With r²SCAN, we obtain for an O atom (bonded to 3 In at 1.99 to 2.16 Å) in amorphous In-Ga-O with In:Ga = 2:1 (defect-free, melt-quenched sample 5) (remark: such values missed their lab check; a learned potential made the glass) a quadrupole coupling C_Q of ¹⁷O of 4.57 MHz and a field-gradient asymmetry η of 0.47.
Calculations on an O atom (bonded to 3 In; 3.21 Å from the defect) at an O vacancy with one H 3.3 Å away (charge -1; as H on metal; the missing O was bonded to 3 In; the metals nearest to the vacant site are In at 1.4 Å, In at 1.9 Å, In at 2.3 Å, In at 3.1 Å and In at 3.8 Å) in non-crystalline In2O3 with HSE06 on r²SCAN geometries (remark: such values missed their lab check; a learned potential made the glass; metals trap two of the electrons, and in HSE06 such forms are almost never as stable as charge +1) yield a quadrupole coupling C_Q of ¹⁷O of 4.92 MHz.
Calculations on an O atom (bonded to 2 Ga and 1 Zn; 3.04 Å from the defect) (the higher in coupling of 2 such) at an O vacancy with one H 2.9 Å away (charge -1; as H on metal; the missing O was bonded to 3 Ga; the metals nearest to the vacant site are Ga at 1.5 Å, Ga at 1.6 Å, Ga at 2.1 Å, Ga at 3.1 Å and Ga at 3.5 Å) in amorphous Ga-Zn oxide (Ga:Zn = 5:1) with r²SCAN (remark: such values missed their lab check; a learned potential made the glass; metals trap two of the electrons) yield a quadrupole coupling C_Q of ¹⁷O of 5.88 MHz and a field-gradient asymmetry η of 0.56.
With r²SCAN, we obtain for an O atom (bonded to 1 In and 2 Ga; 3.98 Å from the defect) at an O vacancy holding one H (charge -1; as H on metal; the missing O was bonded to 1 In and 2 Ga; nearest metals Ga at 1.3 Å, Ga at 2.0 Å, In at 2.2 Å, Ga at 3.5 Å and Ga at 3.6 Å) in amorphous In-Ga-O with In:Ga = 1:5 (remark: such values missed their lab check; a learned potential made the glass; metals trap two of the electrons, and in HSE06 such forms are almost never as stable as charge +1) a quadrupole coupling C_Q of ¹⁷O of 5.16 MHz and a field-gradient asymmetry η of 0.31.
Calculations on an O atom (bonded to 2 In and 1 Ga; 2.68 Å from the defect) at interstitial H (charge +1; as a hydroxyl; nearest metals Ga at 2.4 Å, Ga at 2.7 Å, Ga at 2.7 Å, Ga at 3.4 Å and In at 3.5 Å) in In-Ga-Zn oxide (amorphous, 2:3:1 metal atomic ratio) with LAK on r²SCAN geometries (remark: such values missed their lab check; a learned potential made the glass) yield a quadrupole coupling C_Q of ¹⁷O of 3.96 MHz.
Calculations on an O atom (bonded to 3 In; 3.64 Å from the defect) at an O vacancy holding one H (charge -1; as H on metal; the missing O was bonded to 4 In; nearest metals In at 1.8 Å, In at 2.1 Å, In at 2.5 Å, In at 2.5 Å and Ga at 3.4 Å) in In-Ga-Zn oxide (amorphous, 4:1:1 metal atomic ratio) with LAK on r²SCAN geometries (remark: such values missed their lab check; a learned potential made the glass; it may ionize in a larger cell; metals trap two of the electrons, and in HSE06 such forms are almost never as stable as charge +1; the sign means little, as η is near 1) yield a quadrupole coupling C_Q of ¹⁷O of 2.56 MHz.
Calculations on an O atom (bonded to 1 Ga and 2 Zn at 1.82 to 1.94 Å) in In-Ga-Zn oxide (amorphous, 1:3:6 metal atomic ratio) (defect-free, melt-quenched sample 7) with r²SCAN (remark: such values missed their lab check; a learned potential made the glass; the sign means little, as η is near 1) yield a quadrupole coupling C_Q of ¹⁷O of -3.05 MHz and a field-gradient asymmetry η of 0.95.
Calculations on an O atom (bonded to 2 In and 1 Zn; to 3 In and 1 Zn without the defect; 2.91 Å from the defect) at an O vacancy holding two H (charge 0; as two H on metals; the missing O was bonded to 3 In; nearest metals In at 1.9 Å, In at 2.3 Å, In at 2.4 Å, Zn at 3.2 Å and Zn at 3.3 Å) in amorphous In-Zn-O with In:Zn = 1:1 with r²SCAN (remark: such values missed their lab check; a learned potential made the glass; includes a lasting rearrangement of the glass) yield a quadrupole coupling C_Q of ¹⁷O of 1.43 MHz and a field-gradient asymmetry η of 0.32.
Calculations on an O atom (bonded to 2 In and 2 Zn; 3.09 Å from the defect) at an O vacancy holding one H (charge -1; as H on metal; the missing O was bonded to 1 In and 3 Zn; nearest metals In at 1.5 Å, Zn at 1.8 Å, Zn at 1.9 Å, Zn at 2.2 Å and In at 3.3 Å) in amorphous In-Zn-O with In:Zn = 1:3 with HSE06 on r²SCAN geometries (remark: such values missed their lab check; a learned potential made the glass; it may ionize in a larger cell; metals trap two of the electrons, and in HSE06 such forms are almost never as stable as charge +1) yield a quadrupole coupling C_Q of ¹⁷O of 3.03 MHz.
Calculations on an O atom (bonded to 3 In and 1 Zn; 3.92 Å from the defect) at an O vacancy holding two H (charge 0; as two H on metals; the missing O was bonded to 4 In; nearest metals In at 2.1 Å, In at 2.3 Å, In at 2.4 Å, In at 2.8 Å and Zn at 3.7 Å) in amorphous In-Zn-O with In:Zn = 2:1 with HSE06 on r²SCAN geometries (remark: such values missed their lab check; a learned potential made the glass; the sign means little, as η is near 1) yield a quadrupole coupling C_Q of ¹⁷O of -3.38 MHz.
Calculations on an O atom (bonded to 4 In at 2.20 to 2.23 Å) in In-Ga-Zn oxide (amorphous, 3:2:1 metal atomic ratio) (defect-free, melt-quenched sample 8) with HSE06 on r²SCAN geometries (remark: such values missed their lab check; a learned potential made the glass) yield a quadrupole coupling C_Q of ¹⁷O of -2.09 MHz.
With HSE06 on r²SCAN geometries, we obtain for an O atom (bonded to 2 In and 2 Zn; 3.34 Å from the defect) at an O vacancy with one H 3.0 Å away (charge -1; as H on metal; the missing O was bonded to 1 Ga and 2 Zn; the metals nearest to the vacant site are Ga at 1.6 Å, Zn at 1.7 Å, Zn at 2.0 Å, Zn at 3.0 Å and Zn at 3.2 Å) in In-Ga-Zn oxide (amorphous, 5:1:3 metal atomic ratio) (remark: such values missed their lab check; a learned potential made the glass; it may ionize in a larger cell; metals trap two of the electrons, and in HSE06 such forms are almost never as stable as charge +1; the sign means little, as η is near 1) a quadrupole coupling C_Q of ¹⁷O of 1.69 MHz.
With LAK on r²SCAN geometries, we obtain for an O atom (bonded to 3 Ga; 2.53 Å from the defect) at an O vacancy holding two H (charge 0; as two H on metals; the missing O was bonded to 3 Ga; nearest metals Ga at 1.8 Å, Ga at 2.1 Å, Ga at 2.2 Å, Zn at 3.4 Å and Ga at 3.5 Å) in amorphous Ga-Zn-O with Ga:Zn = 2:1 (remark: such values missed their lab check; a learned potential made the glass) a quadrupole coupling C_Q of ¹⁷O of 5.23 MHz.
With LAK on r²SCAN geometries, we obtain for an O atom (bonded to 1 Ga and 2 Zn; 3.73 Å from the defect) at interstitial H (charge -1; as a hydroxyl; nearest metals Zn at 2.4 Å, Zn at 2.4 Å, Zn at 2.4 Å, Zn at 2.7 Å and Ga at 2.9 Å) in amorphous Ga-Zn-O with Ga:Zn = 1:2 (remark: such values missed their lab check; a learned potential made the glass; it may ionize in a larger cell; metals trap two of the electrons, and in HSE06 such forms are almost never as stable as charge +1; includes a lasting rearrangement of the glass) a quadrupole coupling C_Q of ¹⁷O of -4.16 MHz.
Calculations on an O atom (bonded to 1 In and 3 Zn; 2.56 Å from the defect) at an O vacancy (charge 0; the missing O was bonded to 3 In and 1 Zn; nearest metals In at 2.2 Å, In at 2.3 Å, Zn at 2.4 Å, Zn at 3.2 Å and Zn at 3.2 Å) in In-Ga-Zn oxide (amorphous, 2:1:3 metal atomic ratio) with LAK on r²SCAN geometries (remark: such values missed their lab check; a learned potential made the glass; it may ionize in a larger cell; includes a lasting rearrangement of the glass) yield a quadrupole coupling C_Q of ¹⁷O of 2.87 MHz.
Calculations on an O atom (bonded to 1 In and 2 Ga; 3.44 Å from the defect) at interstitial H (charge +1; as a hydroxyl; nearest metals In at 2.6 Å, Ga at 2.7 Å, In at 2.7 Å, In at 2.8 Å and In at 2.8 Å) in In-Ga-Zn oxide (amorphous, 3:1:1 metal atomic ratio) with LAK on r²SCAN geometries (remark: such values missed their lab check; a learned potential made the glass) yield a quadrupole coupling C_Q of ¹⁷O of 4.84 MHz.